DFT (r2SCAN) predicts that substitutional Al (Si site) at the (110) twin boundary of NiSi in the MnP structure (1.47 solutes per nm² of boundary) (remark: not checked against measurements) has an E_seg (best site, relative to the matching site in bulk NiSi, negative if bound) of -0.33 eV.
PBEsol ΔSCF on r²SCAN+rVV10 geometries predicts that a C atom (in C5MoO5; bonded to O and Mo; C-O 1.13 Å, C-Mo 2.08 Å) of reacted Mo(CO)6 (split into C5MoO5 (on Ir and O) and CO (on Ir)) on 0.25 ML O(fcc)/Ir(111)-(2×2) (at a coverage of 0.98/nm²) (remark: not checked against measurements; other products may be lower) has a C 1s core-level shift (work function of the adsorbate-free surface added) with respect to C bound to O and Mo in gaseous molybdenum hexacarbonyl of -1.74 eV.
LAK ΔSCF on r²SCAN geometries predicts that a Ga atom (neighbours O at 1.81, 1.89 and 1.97 Å; H at 1.53 Å; nearest metal In at 3.09 Å; 1.53 Å from the defect) at interstitial H (charge -1; as H on metal; nearest metals Ga at 1.5 Å, Ga at 3.2 Å and In at 4.0 Å) in InGaZnO4 in a low-density amorphous state at 4.75 g/cm³ (remark: not checked against measurements; a learned potential made the glass; usually not the lowest form at this charge; without the cell's charged background, about 0.2 eV higher per unit of positive charge) has a Ga 2p BE shift vs. mean Ga BE of the defect-free film of -0.06 eV.
DFT (r2SCAN) predicts that a Ga atom (bonded to 5 O; 3.75 Å from the defect) at interstitial H (charge -1; as a hydroxyl; nearest metals Zn at 2.3 Å, In at 2.5 Å, Ga at 2.6 Å, In at 2.8 Å and In at 3.4 Å) in amorphous 3:2:1 indium-gallium-zinc oxide (remark: such values missed their lab check; a learned potential made the glass; it may ionize in a larger cell; metals trap two of the electrons, and in HSE06 such forms are almost never as stable as charge +1; the sign means little, as η is near 1) has a ⁷¹Ga quadrupolar coupling constant C_Q of 9.6 MHz and an EFG tensor asymmetry of 0.99.